Computed values

clean C54 TiSi2(001) surface, C atom (bonded to F, and to 2 Si and 2 Ti of the surface) of intact adsorbed CF, adsorption density 0.64 nm⁻² by RPBE ΔSCF on r2SCAN+rVV10 geometries (remark: its lab check passed, but had no case like this; the thin slab distorts; the surface is metastable, as it has a lower form; at best metastable, as a reacted form is lower) => core-level C 1s binding energy (from the Fermi level, calibrated to one measured line) 284.74 eV
reaction Ru(Me-amd)2(CO)2* → Ru(CH3NC(CH3)NCH2)(Me-amd)(CO)2* + H* on Ru(0001) precovered with 5.7 CO per nm², 1.59 nm² cell, Me-amd: N,N'-dimethylacetamidinate by RPBE//rev-vdW-DF2 => energy of the transition state relative to the gas-phase reactant 1.89 eV
pristine copper (110) substrate, Si atom (in ClH2Si; bonded to 2 H and Cl, and to 5 Cu of the surface) of the adsorbed product of the step SiH2Cl2 → SiH2Cl* + Cl*, adsorption density 0.93 nm⁻² by PBEsol ΔSCF on r2SCAN+rVV10 geometries (remark: not checked against measurements; the product may have lower forms) => core-level Si 2p3/2 binding-energy shift (relative to Si bonded to 2 H and 2 Cl in gaseous SiH2Cl2, after adding the adsorbate-free surface's work function) -3.48 eV
bare rutile-phase GeO2(110) slab, reaction Ge* + 4 HCOOH(g) → Ge vacancy holding 4 H + Ge(HCOO)4(g) at a top Ge atom (originally bonded to 5 O), 1.43 nm² slab cell by ωB97M-V//r2SCAN+rVV10 (remark: r2SCAN+rVV10 missed its lab check on which materials etch; sensitive to the slab's thickness) => overall reaction energy per atom removed -1.32 eV
AlN(10-10), with one NH2 on each top Al and one H on each top N, Zn atom (in C2H5Zn; bonded to C, and to 2 N of the surface) of the adsorbed product of the step N-H* + ZnEt2 → N-ZnEt* + C2H6, coverage 1.08 per nm² by HSE06 ΔSCF on r2SCAN+rVV10 geometries (remark: its lab check passed, but had no case like this; its calibration, in a metal, may not carry over; the product may have lower forms) => core-level Zn 2p3/2 binding energy (from the vacuum level of the adsorbate-free surface, calibrated to one measured line) 1026.13 eV
(101)-oriented alpha-cristobalite SiO2 with 4.9 Q3 Si-OH surface sites per nm², band of the symmetric Si-O stretch of O bonded to two Si (mixed with the symmetric Si-O stretch of O bonded to C and Si; skeletal bend at Si bonded to four O; one mode per cell) at the reacting site after the step O-H* + Si(nPr)(OMe)3 → O-Si(OMe)3* + C3H8, 1.6 nm² per periodic cell by rev-vdW-DF2 (remark: the product may have lower forms) => mean length of the stretching bonds 1.626 Å
bare GaN(10-10), ordered monolayer of the phosphonic acid C8H19O3P (R-PO(OH)2 → RPO3H* + H*, R = octyl, H* on a surface anion), 4.06 molecules per nm², 2 per cell by rev-vdW-DF2 (remark: this kind of calculation missed its lab check; such changes were mostly too negative; protons moved, so the layer isn't quite the equation's product) => change in work function on coating (the step in the vacuum level, with no band bending) 0.43 eV
bixbyite In2O3, vanadium-for-In substitution, charge 0, spin 1, on the In site with 6 O at a mean 2.19 Å, about C2 symmetry, nucleus: In with 6 O at 2.12 to 2.25 Å, 3.82 Å from the atom with the most spin, mean of 2 alike by HSE06 (remark: rough, as it's sensitive to the k-mesh; the isotropic part lacks core polarization) => principal ¹¹⁵In hyperfine value (smallest in size) 2.54 MHz, principal ¹¹⁵In hyperfine value (middle in size) 3.12 MHz, principal ¹¹⁵In hyperfine value (largest in size) 3.87 MHz
dissociation of adsorbed CH3CH2OH into adsorbed CH2CH2OH and H on PF3-precovered Ir(111) (2.9 PF3 per nm²), slab cell with a surface area of 1.03 nm² by rev-vdW-DF2 (remark: this method missed its lab check on clean surfaces' barriers; any barrier to entering the layer is left out) => energy of the transition state relative to the gas-phase reactant -0.20 eV
Ge (Fd-3m) with V on 3.12% of the Ge sites (1.4×10²¹ cm⁻³), periodic array of neutral dopants, at the undoped r2SCAN lattice, no spin-orbit coupling, conduction band edge taken at L by HSE06 on r2SCAN geometries (remark: not checked against measurements; the band edge that is followed isn't the host's outermost in this method) => computed band gap of the undoped host 0.733 eV
α-Al2O3 (R-3c), Hf on Al's site next to Y on Al's site, charge 0, spin 1/2, about C3 symmetry, nucleus: O with 3 Al at 1.84 to 1.98 Å and 1 Hf at 2.04 Å, 2.04 Å from the atom with the most spin, mean of 3 alike by PBEsol on HSE06 geometries => isotropic ¹⁷O hyperfine coupling a 1.48 MHz, axial ¹⁷O hyperfine coupling b (A∥ = a + 2b) -2.44 MHz, net spin on the atom (in its Voronoi cell) 0.030 electrons
pristine tungsten (110) substrate, Ga atom (bonded to 3 C, and to 3 W of the surface) of intact adsorbed GaMe3, adsorption density 0.88 nm⁻² by PBEsol ΔSCF on r2SCAN+rVV10 geometries (remark: its lab check passed, but had no case like this; its calibration, in a metal, may not carry over; at best metastable, as a reacted form is lower) => core-level Ga 2p3/2 binding energy (from the Fermi level, calibrated to one measured line) 1116.11 eV
single Cu adatom on one-layer WS2 by rev-vdW-DF2 (remark: the same calculation in r2SCAN+rVV10 missed its lab check on barriers) => hopping diffusion barrier in the easiest direction 0.160 eV
monoclinic HfO2(-111) hydroxylated to 2.3 bridged and 2.3 terminal OH groups/nm², surface Hf atom (bonded to 6 O, and to N of the adsorbate; 1.5 Å below the adsorbate-free surface's top heavy atom) beside the adsorbed product of the step O-H* + Ta(NMe2)5 → O-Ta(NMe2)4* + HNMe2, adsorption density 0.76 nm⁻² by r2SCAN ΔSCF on r2SCAN+rVV10 geometries (remark: its lab check passed, but had no case like this; its calibration, in a metal, may not carry over; the product may have lower forms; less sure for a transition metal in a compound) => core-level Hf 4f7/2 binding energy (from the vacuum level of the adsorbate-free surface, calibrated to one measured line) 21.33 eV
H-terminated Si0.5Ge0.5(100)-(2×1) with one H per dimer atom, etch step (*Ge)2(*SiH)Ge• + C2F6(g) → (*Ge)2(*SiH)GeF + CF3(CF2)(g) (the dangling bond taking F from C2F6), A_cell = 1.22 nm² by HSE06-D3(BJ)//r2SCAN+rVV10 (remark: its k-points omit Γ, so the gap may be too wide; one random arrangement of the alloy) => computed gap of the thin slab with its surface states (before the step) 1.24 eV, highest occupied level of the slab (before the step, relative to vacuum) -5.15 eV, lowest unoccupied level of the slab (before the step, relative to vacuum) -3.92 eV, computed gap of the thin slab with its surface states (at the transition state) 1.12 eV, computed gap of the thin slab with its surface states (after the step, with any gaseous product gone) 2.04 eV, highest occupied level of the slab (after the step, with any gaseous product gone, relative to vacuum) -5.60 eV
Ta4N3 (I4/mmm), Cu migration by the interstitial mechanism, vacancy-ordered rock-salt structure by PBEsol on r2SCAN geometries (remark: not checked against measurements; a lower path may be missing) => migration barrier (within the (001) plane) 4.46 eV, upper bound on the migration barrier (in all three dimensions) 4.77 eV, solution energy at the highest saddle (against bulk Cu) 7.65 eV
beta-Ga2O3, Be_Ga-Vac_O complex, 6 O around the Ga site (mean 2.00 Å) and 3 Ga around the O site (mean 1.87 Å), M = 1 μ_B for charge 0, 0 μ_B for charge -1, charge 0 in its metastable form by HSE06 + one-dimensional multiphonon theory (remark: one charge is never the lowest (negative U); such values missed their lab check badly, and real capture can be far faster) => direct multiphonon capture cross-section at 300 K (electron capture at charge 0) 5.5e-14 cm², direct multiphonon capture cross-section at 150 K (electron capture at charge 0) 5.6e-14 cm², direct multiphonon capture cross-section at 450 K (electron capture at charge 0) 5.4e-14 cm², direct multiphonon capture coefficient at 300 K (electron capture at charge 0) 1.2e-06 cm³/s, activation energy of the capture cross-section near 300 K (electron capture at charge 0) 0.00 eV
(100) HfF4 surface, ligand transfer F* + SiCl3(CH3) → Cl* + SiFCl2(CH3), which hands Cl to a top Hf atom (originally bonded to 6 F), 1.52 nm² slab cell by HSE06-D3(BJ)//r2SCAN+rVV10 (remark: not checked against measurements) => adsorption energy before reaction (negative if bound) -0.72 eV, reaction energy (from the separated reactants to the separated products) -0.27 eV, reaction energy (from the separated reactants to the adsorbed products, before desorption) -0.78 eV, desorption energy of the gaseous product 0.51 eV
amorphous In-Ga-Zn oxide (In:Ga:Zn = 2:3:1), O atom (neighbours Ga at 1.84 Å (which has 4 O), Ga at 1.86 Å (4 O), Ga at 2.00 Å (4 O); 3.69 Å from the defect) at interstitial H (charge -1; as H on metal; nearest metals Ga at 1.7 Å, Zn at 1.8 Å, Ga at 2.7 Å, Ga at 3.1 Å and In at 3.2 Å) by LAK on r2SCAN geometries (remark: such values missed their lab check; a learned potential made the glass; usually not the lowest form at this charge) => quadrupole coupling C_Q of ¹⁷O 4.58 MHz, field-gradient asymmetry η 0.71
single Pt atom on unsupported pristine trigonal-prismatic (1H) monolayer WSe2 at 6% equibiaxial tensile strain by rev-vdW-DF2 on r2SCAN+rVV10 geometries (remark: not checked against measurements; a trap on the path costs more to leave) => barrier to pass through the sheet from where it lands 0.98 eV
amorphous InGaZnO_x (In/Ga/Zn molar ratio 1/2/1), Ga atom (bonded to 4 O; 3.14 Å from the defect) at interstitial H (charge -1; as H on metal; nearest metals Ga at 1.6 Å, Zn at 2.2 Å, Zn at 2.6 Å, Ga at 3.1 Å and Ga at 3.2 Å) by LAK on r2SCAN geometries (remark: such values missed their lab check; a learned potential made the glass; usually not the lowest form at this charge; includes a lasting rearrangement of the glass) => quadrupole coupling C_Q of ⁷¹Ga 12.3 MHz
gas-phase proton-transfer reaction Mo(NH2)Cl4 + NH3 → Mo(NH2)2Cl3 + HCl by ωB97X-D3(BJ) => Mo-N distance (new bond in the first product) 1.91 Å, Mo-N Mayer bond order (new bond in the first product) 1.25, Hirshfeld charge on the Mo in the first product 0.72 e, H-Cl distance (new bond in the second product) 1.28 Å, H-Cl Mayer bond order (new bond in the second product) 0.99
polar Pca2₁ HfO2 containing La on 6.25% of cation sites together with compensating O-site vacancies on 1.56% of O sites, -3% biaxially strained (111) film, disorder represented by a single Hf30La2O63 SQS, concerted polarization flip via Pbcm as the oxygens pass between cations from one side of their plane to the other by PBEsol (remark: the same calculation in r2SCAN+rVV10 missed its lab check; real films switch at far lower fields) => intrinsic coercive field from the path's steepest slope (forward) 14.3 MV/cm, intrinsic coercive field from the path's steepest slope (backward) 16.1 MV/cm
dissociation of adsorbed MoO2I2 into adsorbed MoOI2 and O on C2H5-precovered Mo(110) (3.6 C2H5 per nm²), slab cell with a surface area of 1.12 nm² by r2SCAN+rVV10//rev-vdW-DF2 (remark: the same calculation in rev-vdW-DF2 missed its lab check on clean surfaces' barriers; the layer rearranges into a higher form than its reference, and a lower one may exist) => activation barrier from the adsorbed reactant 0.56 eV, energy of the transition state relative to the gas-phase reactant -5.12 eV, energy of the transition state less that on the clean surface, both relative to the gas 1.43 eV